face-centered cubic titanium, (110) surface plane, t_film = 12.9 Å / SevenNet-l3i5 (machine-learned potential) / E_surf 1.37 J/m^2; vs measured: Ti (phase not stated): mean surface energy = 1.69 J/m² (at the melting point)
Sc2TaNbO8 (P1) / HSE06 hybrid DFT (remark: doubtful: it includes the strain energy of another functional's geometry) / ΔH_mix relative to ScTaO4 (Pc) and ScNbO4 (Pc) 0.457 meV per atom